antipolar Pbca phase of Hf0.5Zr0.5O2 with Sr substituted on 6.25% of the cation sites and 3.12% of the O sites vacant for charge compensation, ε_xx = ε_yy = -2% referred to the polar phase's (001) plane, this phase's own lowest-energy orientation, one SQS realization, Hf15Zr15Sr2O62 by HSE06 on r2SCAN+rVV10 geometries (remark: not checked against measurements) -> HOMO offset relative to the polar Pca2_1 film, with levels aligned at the anions -0.13 eV, conduction-band offset relative to the polar Pca21 film (anion-aligned) 0.15 eV
ZrO2 in space group Pca2₁ (No. 29), polar-phase (011) in-plane lattice, ε_∥ = 0%, this phase in its lowest-energy epitaxial orientation by HSE06 on r2SCAN+rVV10 geometries (remark: not checked against measurements) -> HOMO offset relative to the polar Pca2_1 film, with levels aligned at the anions 0.00 eV, conduction-band offset relative to the polar Pca21 film (anion-aligned) 0.00 eV
AFE Pbca Hf0.5Zr0.5O2 containing substitutional N (3.12% of anion sites) and compensating O vacancies (1.56% of O sites), ε_xx = ε_yy = +2% referred to the polar phase's (111) plane, this phase's own lowest-energy orientation, one SQS realization, Hf16Zr16O61N2 by HSE06 on r2SCAN+rVV10 geometries (remark: not checked against measurements) -> HOMO offset relative to the polar Pca2_1 film, with levels aligned at the anions -0.03 eV, conduction-band offset relative to the polar Pca21 film (anion-aligned) -0.05 eV
Ba-doped monoclinic ZrO2 (P21/c) with Ba on 6.25% of cation sites and charge-compensating vacancies on 3.12% of O sites, ε_xx = ε_yy = -2% referred to the polar phase's (111) plane, this phase's own lowest-energy orientation, one SQS realization, Zr30Ba2O62 by HSE06 on r2SCAN+rVV10 geometries (remark: not checked against measurements) -> HOMO offset relative to the polar Pca2_1 film, with levels aligned at the anions 0.00 eV, conduction-band offset relative to the polar Pca21 film (anion-aligned) -0.04 eV
gadolinium-doped HfO2 in the polar Pca2_1 phase, Gd on 6.25% of cation sites with compensating V_O on 1.56% of O sites, ε_xx = ε_yy = -1% referred to the polar phase's (001) plane, this phase's own lowest-energy orientation, one SQS realization, Hf30Gd2O63 by HSE06 on r2SCAN+rVV10 geometries (remark: not checked against measurements; 4f levels left out) -> HOMO offset relative to the polar Pca2_1 film, with levels aligned at the anions 0.00 eV, conduction-band offset relative to the polar Pca21 film (anion-aligned) 0.00 eV
polar orthorhombic (Pca21) Hf0.5Zr0.5O2 with Gd on 6.25% of the cation sites and compensating vacancies on 1.56% of the O sites, clamped to the polar phase's (001) plane at +2% biaxial strain, in its own lowest orientation, one quasi-random Hf15Zr15Gd2O63 cell by HSE06 on r2SCAN+rVV10 geometries (remark: not checked against measurements; 4f levels left out) -> HOMO offset relative to the polar Pca2_1 film, with levels aligned at the anions -0.02 eV, conduction-band offset relative to the polar Pca21 film (anion-aligned) 0.05 eV
antipolar Pbca phase of HfO2 with La substituted on 6.25% of the cation sites and 1.56% of the O sites vacant for charge compensation, ε_xx = ε_yy = -1% referred to the polar phase's (001) plane, this phase's own lowest-energy orientation, one SQS realization, Hf30La2O63 by HSE06 on r2SCAN+rVV10 geometries (remark: not checked against measurements) -> HOMO offset relative to the polar Pca2_1 film, with levels aligned at the anions -0.04 eV, conduction-band offset relative to the polar Pca21 film (anion-aligned) 0.05 eV
lanthanum-doped ZrO2 in the polar Pca2_1 phase, La on 6.25% of cation sites with compensating V_O on 1.56% of O sites, ε_xx = ε_yy = 0% referred to the polar phase's (001) plane, this phase's own lowest-energy orientation, one SQS realization, Zr30La2O63 by HSE06 on r2SCAN+rVV10 geometries (remark: not checked against measurements) -> HOMO offset relative to the polar Pca2_1 film, with levels aligned at the anions 0.00 eV, conduction-band offset relative to the polar Pca21 film (anion-aligned) 0.00 eV
beryllium-doped Hf0.5Zr0.5O2 in the polar Pca2_1 phase, Be on 3.12% of cation sites with compensating V_O on 1.56% of O sites, ε_xx = ε_yy = +2% referred to the polar phase's (111) plane, this phase's own lowest-energy orientation, one SQS realization, Zr16Hf15BeO63 by HSE06 on r2SCAN+rVV10 geometries (remark: not checked against measurements) -> HOMO offset relative to the polar Pca2_1 film, with levels aligned at the anions 0.00 eV, conduction-band offset relative to the polar Pca21 film (anion-aligned) 0.00 eV
antipolar Pbca phase of ZrO2 with Al substituted on 12.5% of the cation sites and 3.12% of the O sites vacant for charge compensation, ε_xx = ε_yy = -2% referred to the polar phase's (001) plane, this phase's own lowest-energy orientation, one SQS realization, Zr28Al4O62 by HSE06 on r2SCAN+rVV10 geometries (remark: not checked against measurements; the polar phase is strongly distorted) -> HOMO offset relative to the polar Pca2_1 film, with levels aligned at the anions -0.06 eV, conduction-band offset relative to the polar Pca21 film (anion-aligned) -0.22 eV
monoclinic (P21/c) HfO2 with La on 6.25% of the cation sites and Ta on 6.25% of the cation sites, clamped to the polar phase's (001) plane at 0% biaxial strain, in its own lowest orientation, one quasi-random Hf28La2Ta2O64 cell by HSE06 on r2SCAN+rVV10 geometries (remark: not checked against measurements) -> HOMO offset relative to the polar Pca2_1 film, with levels aligned at the anions -0.01 eV, conduction-band offset relative to the polar Pca21 film (anion-aligned) -0.07 eV
antipolar orthorhombic (Pbca) HfO2 with Sc on 6.25% of the cation sites and compensating vacancies on 1.56% of the O sites, clamped to the polar phase's (111) plane at -1% biaxial strain, in its own lowest orientation, one quasi-random Hf30Sc2O63 cell by HSE06 on r2SCAN+rVV10 geometries (remark: not checked against measurements) -> HOMO offset relative to the polar Pca2_1 film, with levels aligned at the anions -0.12 eV, conduction-band offset relative to the polar Pca21 film (anion-aligned) 0.01 eV
polar orthorhombic (Pca21) Hf0.5Zr0.5O2 with uncompensated vacancies on 3.12% of the O sites, clamped to the polar phase's (111) plane at 0% biaxial strain, in its own lowest orientation, one quasi-random Hf16Zr16O62 cell by HSE06 on r2SCAN+rVV10 geometries (remark: not checked against measurements) -> HOMO offset relative to the polar Pca2_1 film, with levels aligned at the anions 0.00 eV, conduction-band offset relative to the polar Pca21 film (anion-aligned) 0.00 eV
ZrO2 in the tetragonal P42/nmc structure with In replacing 6.25% of the cations, charge-balanced by vacancies on 1.56% of the O sites, ε_xx = ε_yy = -2% referred to the polar phase's (111) plane, this phase's own lowest-energy orientation, one SQS realization, Zr30In2O63 by HSE06 on r2SCAN+rVV10 geometries (remark: not checked against measurements) -> HOMO offset relative to the polar Pca2_1 film, with levels aligned at the anions -0.07 eV, conduction-band offset relative to the polar Pca21 film (anion-aligned) 0.24 eV
tin-doped Hf0.5Zr0.5O2, orthorhombic, space group Pbcn (No. 60), 6.25% cation-site doping, ε_xx = ε_yy = -2% referred to the polar phase's (001) plane, this phase's own lowest-energy orientation, one SQS realization, Hf15Zr15Sn2O64 by HSE06 on r2SCAN+rVV10 geometries (remark: not checked against measurements) -> HOMO offset relative to the polar Pca2_1 film, with levels aligned at the anions -0.40 eV, conduction-band offset relative to the polar Pca21 film (anion-aligned) 0.04 eV
antipolar orthorhombic (Pbca) Hf0.5Zr0.5O2 with La on 12.5% of the cation sites and compensating vacancies on 3.12% of the O sites, clamped to the polar phase's (111) plane at +2% biaxial strain, in its own lowest orientation, one quasi-random Hf14Zr14La4O62 cell by HSE06 on r2SCAN+rVV10 geometries (remark: not checked against measurements; the polar phase is strongly distorted) -> HOMO offset relative to the polar Pca2_1 film, with levels aligned at the anions -0.05 eV, conduction-band offset relative to the polar Pca21 film (anion-aligned) -0.11 eV